Rh3 Sn1 in I4/mmm, -3% biaxial strain in the (100) plane, other dimensions held
functional: GGA-PBEsol
lowest zone-centre optic mode frequency (negative when imaginary): 164.7 cm^-1